Computed values

[r2SCAN ΔSCF on r2SCAN+rVV10 geometries] clean Cu(111), N atom (in NH2; bonded to 2 H, and to 2 Cu of the surface; one of 2 alike) of the adsorbed product of the step N2H4 → NH2* + NH2* (N2H4 dissociates at its N-N bond), areal coverage of 1.14 per square nanometer (remark: not checked against measurements; the product may have lower forms): N 1s binding energy shift with respect to N bound to 2 H and another N in gaseous N2H4 (adsorbate-free surface's work function added) = -3.55 eV, initial-state part of the N 1s XPS chemical shift relative to nitrogen with 2 H and one N as bonded neighbors in N2H4 vapor (work function of the surface before adsorption added) = 0.62 eV, final-state term of the N 1s CLS (ref. N bound to 2 H and N in N2H4 gas, adsorbate-free surface WF added) = -4.17 eV
[HSE06 ΔSCF on r2SCAN+rVV10 geometries] hydroxyl-covered monoclinic HfO2(-111) with OH densities of 2.3 nm⁻² (terminal) and 2.3 nm⁻² (bridging), N atom (in C8H21HfN2O; bonded to 2 C and Hf, and to Hf of the surface) of the adsorbed product of the step O-Hf(NEt2)3* + H2O → O-Hf(NEt2)2(OH)* + HNEt2 (earlier: Hf(NEt2)4 binds at O-H and loses NEt2 as HNEt2), areal coverage of 0.76 per square nanometer (remark: not checked against measurements; the product may have lower forms): N 1s binding-energy shift relative to gas-phase Hf(NEt2)4 (N bonded to 2 C and Hf) = 0.52 eV
[HSE06 ΔSCF on r2SCAN geometries] beta-silicon nitride, Mg–Si defect pair (Mg_Si–Si_N), charge +1, on the N site with 3 Si at 1.73 Å, atom: N with 3 Si at 1.75 to 1.88 Å and 1 Mg at 2.20 Å, 1.9 Å from the defect (remark: such values missed their lab check): N 1s core-level shift relative to the same site in the perfect crystal = 0.34 eV, N 1s binding energy minus its site-averaged value in the defect-free lattice = 0.44 eV
[r2SCAN ΔSCF on r2SCAN+rVV10 geometries] clean Al(111), N atom (bonded to 2 C and Zr) of intact adsorbed ZrCp(NMe2)3, areal coverage of 0.91 per square nanometer (remark: not checked against measurements; partly dissociated, with a bond stretched by over 18%; the hole is probably overscreened in this small cell; a charge-transfer final state, so the main line may lie higher): core-level N 1s binding-energy shift (relative to N bonded to 2 C and Zr in gaseous ZrCp(NMe2)3, a mean over 3 such atoms, after adding the adsorbate-free surface's work function) = -0.41 eV, final-state (screening) part of the N 1s shift (relative to N bonded to 2 C and Zr in gaseous ZrCp(NMe2)3, a mean over 3 such atoms, after adding the adsorbate-free surface's work function) = -1.94 eV
[r2SCAN ΔSCF on r2SCAN+rVV10 geometries] amorphous Ta2O5 surface with OH at an areal density of 4.7 nm⁻², N atom (in C4H14N2OZr; bonded to H, 2 C and Zr; donating an H bond to O) of the adsorbed product of the step O-Zr(NMe2)3* + H2O → O-Zr(NMe2)2(OH)* + HNMe2 (earlier: Zr(NMe2)4 binds at O-H and loses NMe2 as HNMe2), areal coverage of 0.79 per square nanometer (remark: not checked against measurements; one small patch, and a learned potential made the glass; the surface is metastable, as it has a lower form; one NMe2 had taken a further hydrogen beforehand, which the equation doesn't show; the product may have lower forms): N 1s XPS chemical shift referenced to nitrogen bonded to 2 C and Zr in gaseous tetrakis(dimethylamido)zirconium(IV) = 1.88 eV, initial-state component of the N 1s chemical shift with respect to nitrogen bonded to 2 C and one Zr in gaseous tetrakis(dimethylamino)zirconium = 2.21 eV, ΔEFS, final-state part of the N 1s CLS referenced to N bound to 2 C and Zr in gaseous Zr(N(CH3)2)4 = -0.33 eV
[HSE06 ΔSCF on r2SCAN+rVV10 geometries] clean Si0.5Ge0.5(100)-p(2×2) with buckled dimers, N atom (bonded to 2 C and Si, and to Si of the surface) of intact adsorbed SiMe2(NMe2)2, areal coverage of 0.82 per square nanometer (remark: not checked against measurements; one random arrangement of the alloy; at best metastable, as a reacted form is lower): N 1s XPS chemical shift vs. N bonded to 2 C and one Si in gas-phase BDMADMS = 1.50 eV
[PBEsol ΔSCF on HSE06 geometries] coherently strained Al0.25Ga0.75N on GaN(0001), N atom (bonded to 3 Ga at 1.87 to 2.00 Å and 1 Al at 1.94 Å; 3.2 Å from the defect's centre; 1.0 Å into the Al0.25Ga0.75N from the interface at the Ga face (0001) of GaN) at an N vacancy (charge +3; 1.6 Å into the GaN from the interface at the Ga face (0001) of GaN) in a stack (remark: atoms' shifts narrowly missed their lab check; one small model of the interface; the alloy is an ordered stand-in): ΔEB(N 1s) relative to the same atom in the defect-free system = 1.23 eV, ΔEB^initial(N 1s) vs. the same atom without the defect = 1.36 eV, contribution of final-state screening to the nitrogen 1s XPS shift compared with the same atom without the defect = -0.13 eV
[PBEsol ΔSCF on r2SCAN+rVV10 geometries] bare AlN(10-10) surface, N atom (in C6H18N3Ti; bonded to 2 C and Ti) of the adsorbed product of the step Ti(NMe2)4 → Ti(NMe2)3* + NMe2*, areal coverage of 1.08 per square nanometer (remark: not checked against measurements; the product may have lower forms): N 1s core-level shift (CLS) referenced to N bonded to 2 C and Ti in a free Ti(NMe2)4 molecule = 0.14 eV
[PBEsol ΔSCF on r2SCAN+rVV10 geometries] half-monolayer (2×1) phase of O in triply coordinated sites on Mo(110), N atom (in C4H10N; bonded to 2 C, and to 2 Mo of the surface) of reacted Hf(NEt2)4 (split into C12H30HfN3 (on O) and C4H10N (on Mo)), areal coverage of 0.55 per square nanometer (remark: not checked against measurements; other products may be lower): core-level N 1s binding-energy shift (relative to N bonded to 2 C and Hf in gaseous Hf(NEt2)4, after adding the adsorbate-free surface's work function) = 0.68 eV
[r2SCAN ΔSCF on r2SCAN+rVV10 geometries] TiN(111), with a full layer of O in the places of the next N, and H on one O in three, N atom (in C8H27HfN4; bonded to 2 C and Hf) of reacted Hf(NMe2)4 (turned into C8H27HfN4 (with H3 from the slab, on O)), coverage 0.62 per nm² (remark: not checked against measurements; an idealized termination; other products may be lower; the hole is probably overscreened in this small cell; a charge-transfer final state, so the main line may lie higher): N 1s CLS (reference: N bonded to 2 C and Hf in gaseous Hf(NMe2)4, adsorbate-free surface WF added) = 0.19 eV, final-state (screening) part of the N 1s shift (relative to N bonded to 2 C and Hf in gaseous Hf(NMe2)4, after adding the adsorbate-free surface's work function) = -1.38 eV
[PBEsol ΔSCF on HSE06 geometries] Si3N4/GaN (polar faces), N atom (bonded to 4 Si at 1.82 to 2.02 Å; 4.6 Å from the defect's centre; 5.5 Å into the amorphous Si3N4 from the interface at the N face (000-1) of GaN) at an N vacancy (charge +3; 5.1 Å into the amorphous Si3N4 from the interface at the Ga face (0001) of GaN) in a stack (remark: atoms' shifts narrowly missed their lab check; one small model of the interface; includes a wider rearrangement of the stack; a lower structure may be missing; includes this model's interface dipole): N 1s BE shift (reference: mean line position inside defect-free GaN) = 1.90 eV, initial-state component of the N 1s binding-energy shift, referenced to the average peak position inside the pristine GaN = 1.52 eV, N 1s final-state shift vs. the average peak position in the interior of the pristine GaN = 0.38 eV
[r2SCAN ΔSCF on r2SCAN+rVV10 geometries] clean Ru(0001), N atom (bonded to 2 C and Mo) of intact adsorbed Mo(NtBu)2(NMe2)2, areal coverage of 0.63 per square nanometer (remark: not checked against measurements; partly dissociated, with a bond stretched by over 18%): core-level N 1s binding-energy shift (relative to N bonded to 2 C and Mo in gaseous Mo(NtBu)2(NMe2)2, after adding the adsorbate-free surface's work function) = -0.25 eV, initial-state part of the N 1s shift (relative to N bonded to 2 C and Mo in gaseous Mo(NtBu)2(NMe2)2, after adding the adsorbate-free surface's work function) = 1.75 eV, final-state (screening) part of the N 1s shift (relative to N bonded to 2 C and Mo in gaseous Mo(NtBu)2(NMe2)2, after adding the adsorbate-free surface's work function) = -2.00 eV
[PBEsol ΔSCF on r2SCAN geometries] HZO (HfZrO4) (Pc, no. 7), N–Y defect pair (N_O–Y_Zr), polar orthorhombic phase, Hf and Zr in alternate (001) planes, charge +2, on the O site with 2 Hf at 2.04 to 2.13 Å and 1 Zr at 2.17 Å, atom: N with 2 O at 1.47 to 1.48 Å and 2 Hf at 2.11 to 2.27 Å, part of the defect (remark: such values missed their lab check): N 1s XPS chemical shift vs. N on the O site (q = -1) = 5.91 eV
[RPBE ΔSCF on r2SCAN+rVV10 geometries] bare W(110), N atom (in C2H6N; bonded to 2 C, and to 2 W of the surface) of reacted Ta(NMe2)5 (split into C8H24N4Ta (on W) and C2H6N (on W)), coverage 0.88 per nm² (remark: not checked against measurements; other products may be lower): core-level N 1s binding-energy shift (relative to N bonded to 2 C and Ta in gaseous Ta(NMe2)5, a mean over 5 such atoms, after adding the adsorbate-free surface's work function) = 0.82 eV
[RPBE ΔSCF on r2SCAN+rVV10 geometries] clean (001) face of TiSi2 in the C54 structure, N atom (bonded to 2 C and Ti, and to Ti of the surface; one of 2 alike) of intact adsorbed Ti(NMe2)4, areal coverage of 0.64 per square nanometer (remark: not checked against measurements; the thin slab distorts; the surface is metastable, as it has a lower form; partly dissociated, with a bond stretched by over 18%): N 1s binding energy shift with respect to N bound to 2 C and one Ti in gas-phase TDMAT (work function of the adsorbate-free surface added) = -1.04 eV
[PBEsol ΔSCF on HSE06 geometries] Si4O5N2 on Si(001), N atom (bonded to 3 Si at 1.70 to 1.74 Å; 2.4 Å from the defect's centre; 2.1 Å into the amorphous Si4O5N2 from the interface) at a Si dangling bond (backed by two N and one O) with added Cl (charge 0; 2.3 Å into the amorphous Si4O5N2 from the interface) in a stack (remark: atoms' shifts narrowly missed their lab check; one small model of the interface): ΔEB(N 1s) relative to the same atom in the defect-free system = 0.15 eV, ΔEB^initial(N 1s) vs. the same atom without the defect = 0.18 eV, contribution of final-state screening to the nitrogen 1s XPS shift compared with the same atom without the defect = -0.03 eV
[HSE06 ΔSCF on r2SCAN+rVV10 geometries] pristine p(2×2)-reconstructed Ge(100) with buckled dimers, N atom (in C6H18N3Ti; bonded to 2 C and Ti, and to Ge of the surface) of the adsorbed product of the step Ti(NMe2)4 → Ti(NMe2)3* + NMe2*, areal coverage of 0.78 per square nanometer (remark: not checked against measurements; the product may have lower forms): N 1s core-level shift (CLS) referenced to N bonded to 2 C and Ti in a free Ti(NMe2)4 molecule = 1.02 eV
[PBEsol ΔSCF on HSE06 geometries] Al2O3-on-Al0.25Ga0.75N heterostructure with (0001) substrate orientation, N atom (bonded to 2 Al at 1.90 to 1.91 Å and 2 Ga at 1.95 to 1.97 Å; 3.2 Å from the defect's centre; 4.1 Å into the Al0.25Ga0.75N from the interface at the Ga face (0001) of Al0.25Ga0.75N) at an N vacancy (charge +1; 4.0 Å into the Al0.25Ga0.75N from the interface at the Ga face (0001) of Al0.25Ga0.75N) in a stack (remark: atoms' shifts narrowly missed their lab check; one small model of the interface; the glass has partly ordered): ΔEB(N 1s) relative to the same atom in the defect-free system = 0.32 eV, ΔEB^initial(N 1s) vs. the same atom without the defect = 0.44 eV, contribution of final-state screening to the nitrogen 1s XPS shift compared with the same atom without the defect = -0.12 eV
[PBEsol ΔSCF on r2SCAN+rVV10 geometries] fluorine-passivated Si(100)-2×1 surface with a single F on every dimer atom, N atom (in C2H6N; bonded to 2 C, and to Si of the surface) of reacted Ta(NMe2)5 (split into C8H24FN4Ta (with F from the slab, with no bond to the surface) and C2H6N (on Si)), areal coverage of 0.85 per square nanometer (remark: not checked against measurements; other products may be lower): N 1s core-level shift vs. N bonded to 2 C and Ta in gas-phase Ta(NMe2)5, averaged over 5 such atoms = 1.07 eV
[PBEsol ΔSCF on r2SCAN+rVV10 geometries] hydroxylated (001) face of anatase-phase TiO2 bearing 4.7 terminal OH groups per square nanometer, N atom (in C8H20N2Ti; bonded to 2 C and Ti; one of 2 alike) of the adsorbed product of the step O-H* + O-Ti(NEt2)3* → (O)2Ti(NEt2)2* + HNEt2 (earlier: Ti(NEt2)4 binds at O-H and loses NEt2 as HNEt2), areal coverage of 0.78 per square nanometer (remark: not checked against measurements; the real surface's full reconstruction is left out; the product may have lower forms): core-level N 1s binding-energy shift (relative to N bonded to 2 C and Ti in gaseous Ti(NEt2)4) = 0.52 eV
[r2SCAN ΔSCF on HSE06 geometries] SiO2 on the polar faces of Al0.25Ga0.75N, N atom (bonded to 1 Al at 1.83 Å and 3 Ga at 1.96 to 2.06 Å; 2.8 Å from the defect's centre; 1.2 Å into the Al0.25Ga0.75N from the interface at the metal face (0001) of Al0.25Ga0.75N) at a Ga dangling bond (backed by three N) with added F (charge 0; 0.2 Å into the Al0.25Ga0.75N from the interface at the metal face (0001) of Al0.25Ga0.75N) in a stack (remark: atoms' shifts narrowly missed their lab check; one small model of the interface): ΔEB(N 1s) relative to the same atom in the defect-free system = 0.39 eV
[LAK ΔSCF on r2SCAN geometries] MIM structure with a monoclinic HfO2(010) dielectric and TiN(001) electrodes, N atom (bonded to 4 Ti at 1.97 to 2.23 Å and 1 La at 2.36 Å; bonded to the added La; in the electrode's outer plane) at La on Ti's site (1.0 Å outside the electrode's outer plane) in a stack (remark: atoms' shifts narrowly missed their lab check; one small model of the interface; the stack has a lower, rebuilt form; includes a wider rearrangement of the stack): ΔEB(N 1s) relative to the same atom in the defect-free system = -0.43 eV
[r2SCAN ΔSCF] rhombohedral LaAlO3 (R-3c), N on O's site next to N on O's site, charge 0, atom: N with 1 N at 1.67 Å, 1 Al at 1.86 Å and 4 La at 2.35 to 3.25 Å, part of the defect (remark: such values missed their lab check): N 1s XPS chemical shift vs. N on the O site (q = -1) = 2.06 eV, initial-state N 1s binding-energy shift with respect to the N_O defect with charge -1 = 2.03 eV, core-hole screening contribution to the N 1s binding-energy shift with respect to substitutional N_O with charge -1 = 0.03 eV
[HSE06 ΔSCF on r2SCAN+rVV10 geometries] bare GaAs(110) surface, N atom (bonded to 2 C and Hf, and to Ga of the surface; one of 2 alike) of intact adsorbed Hf(NMe2)4, areal coverage of 0.74 per square nanometer (remark: not checked against measurements): N 1s XPS peak shift in binding energy, with N bonded to 2 C and one Hf in vapor-phase Hf(NMe2)4 set to zero = 0.78 eV
[LAK ΔSCF on r2SCAN geometries] orthorhombic Hf0.5Zr0.5O2 between TiN(111) electrodes, N atom (bonded to 6 Ti at 2.06 to 2.13 Å; 3.0 Å from the defect's centre; 1.2 Å into the electrode from the electrode's outer plane that the polarization points towards) at O on N's site (1.2 Å into the electrode from the electrode's outer plane that the polarization points towards) in a stack (remark: atoms' shifts narrowly missed their lab check; one small model of the interface; the stack's own moments are left out): ΔEB(N 1s) relative to the same atom in the defect-free system = 0.15 eV
[HSE06 ΔSCF on r2SCAN+rVV10 geometries] a-SiO2 (4.1 F/nm²), N atom (in C8H24MoN4; bonded to 2 C and Mo; one of 3 alike) of reacted Mo(NMe2)4 (inserted into a surface Si-O bond), areal coverage of 0.69 per square nanometer (remark: not checked against measurements; one small patch, and a learned potential made the glass; the surface is metastable, as it has a lower form; other products may be lower): N 1s core-level shift (CLS) vs. N bonded to 2 C and Mo in gas-phase Mo(NMe2)4 = 0.03 eV
[PBEsol ΔSCF on HSE06 geometries] Si3N4/Si(001), N atom (bonded to 1 H at 1.02 Å and 2 Si at 1.70 to 1.73 Å; 0.5 Å from the defect's centre; 0.1 Å into the amorphous Si3N4 from the interface) at an N dangling bond (backed by two Si) with added H (charge +2; 0.1 Å into the amorphous Si3N4 from the interface) in a stack (remark: atoms' shifts narrowly missed their lab check; one small model of the interface; includes a wider rearrangement of the stack): N 1s core-level shift with respect to the mean binding energy in the interior of a-Si3N4 without the defect = 0.84 eV, initial-state (IS) core-level shift ΔEIS of N 1s, with the mean binding energy inside the defect-free amorphous Si3N4 taken as zero = 0.92 eV, final-state term in ΔEB(N 1s), taking the interior mean of the defect-free amorphous Si3N4 as zero = -0.08 eV
[PBEsol ΔSCF on r2SCAN+rVV10 geometries] bare α-Al2O3(0001), N atom (bonded to H and 2 C, and to Al of the surface) of intact adsorbed HNEtMe, coverage 0.73 per nm² (remark: not checked against measurements): core-level N 1s binding-energy shift (relative to N bonded to H and 2 C in gaseous HNEtMe) = 1.40 eV
[PBEsol ΔSCF on HSE06 geometries] Si3N4/Al0.25Ga0.75N (polar faces), N atom (bonded to 1 H at 1.03 Å, 2 Si at 1.90 to 1.91 Å and 1 Ga at 2.12 Å; 4.0 Å from the defect's centre; 1.4 Å into the amorphous Si3N4 from the interface at the metal face (0001) of Al0.25Ga0.75N) at a Ga dangling bond (backed by three N) (charge +1; 1.1 Å into the Al0.25Ga0.75N from the interface at the metal face (0001) of Al0.25Ga0.75N) in a stack (remark: atoms' shifts narrowly missed their lab check; one small model of the interface; includes this model's interface dipole): N 1s BE shift (reference: mean line position inside defect-free Al0.25Ga0.75N) = 1.93 eV, initial-state component of the N 1s binding-energy shift, referenced to the average peak position inside the pristine Al0.25Ga0.75N = 1.54 eV, N 1s final-state shift vs. the average peak position in the interior of the pristine Al0.25Ga0.75N = 0.39 eV
[HSE06 ΔSCF] SiO2/Si3N4 stack, N atom (bonded to 3 Si at 1.72 to 1.79 Å; 3.2 Å from the defect's centre; 0.9 Å into the amorphous SiO2 from the interface) at an N vacancy with added Cl (charge +2; 1.9 Å into the amorphous SiO2 from the interface) in a stack (remark: atoms' shifts narrowly missed their lab check; one small model of the interface; atoms move off their sites): ΔEB(N 1s) relative to the same atom in the defect-free system = 1.86 eV
[r2SCAN ΔSCF on HSE06 geometries] SiO2 on the polar faces of GaN, N atom (bonded to 1 Si at 1.77 Å and 3 Ga at 1.98 to 2.04 Å; bonded to the added Si; 1.4 Å into the GaN from the interface at the Ga face (0001) of GaN) at a Ga dangling bond (backed by three N) with Si in place of the Ga (charge +1; spin moment 1 μB; 0.8 Å into the GaN from the interface at the Ga face (0001) of GaN) in a stack (remark: atoms' shifts narrowly missed their lab check; one small model of the interface; the mean of any spin-split line): ΔEB(N 1s) relative to the same atom in the defect-free system = 1.02 eV
[r2SCAN ΔSCF on r2SCAN+rVV10 geometries] clean Pd(111), N atom (in H3N2; bonded to 2 H and N, and to Pd of the surface) of the adsorbed product of the step N2H4 → NHNH2* + H* (N2H4 dissociates at a bond to H), areal coverage of 0.95 per square nanometer (remark: not checked against measurements; the product may have lower forms): N 1s binding energy shift with respect to N bound to 2 H and another N in gaseous N2H4 (adsorbate-free surface's work function added) = -0.45 eV, initial-state part of the N 1s XPS chemical shift relative to nitrogen with 2 H and one N as bonded neighbors in N2H4 vapor (work function of the surface before adsorption added) = 3.63 eV, final-state term of the N 1s CLS (ref. N bound to 2 H and N in N2H4 gas, adsorbate-free surface WF added) = -4.08 eV